First-principles data

tetragonal InO4V (I4_1/a, tetragonal) / DD-r2SCANH / calculated E_gap: 3.66 eV
cubic Rh3Sc (Pm-3m, cubic) / sX-LDA / calculated E_gap: 0.00 eV
orthorhombic B4VZr2 (Immm, orthorhombic) / HSEsol / calculated E_gap: 0.00 eV
Cd2SeTe (I-42d), at 1 GPa / HSE / calculated E_gap: 1.47 eV
cubic PdSiTe (F-43m, cubic) / HSE / calculated E_gap: 0.00 eV
hexagonal BiInTi6 (P-6m2, hexagonal) / HSE / calculated E_gap: 0.00 eV
orthorhombic ordered BeCdSe0.5Te1.5 (Fmm2, orthorhombic) / HISS / calculated E_gap: 2.52 eV
FePtCu2 (P4mm) / r2SCAN+SOC / calculated E_gap: 0.00 eV
orthorhombic O4RuTa (Cmmm, orthorhombic) / HSE (remark: doubtful) / calculated E_gap: 0.47 eV
monoclinic ordered Ba1.5Sr0.5ZnPSb (Pm, monoclinic) / DFT-LDA / calculated E_gap: 0.40 eV
tetragonal CaCu2SiTe4 (I-42m, tetragonal) / HSEsol / calculated E_gap: 1.62 eV
Sc2TeS2 (Cc) / evGW@r2SCAN / calculated E_gap: 1.78 eV
rhombohedral BrHLu (R-3m, rhombohedral) / HSE06+D3(BJ) / calculated E_gap: 0.00 eV
monoclinic CaK2S4Ti (P2/m, monoclinic) / HSE / calculated E_gap: 1.38 eV
rhombohedral ordered GaP0.2As0.2Sb0.6 (R3m, rhombohedral), on the lattice of In5PAsSb3 / v2-sregTM / calculated E_gap: 0.00 eV
WPt2S6 (C2/m) / HISS / calculated E_gap: 0.00 eV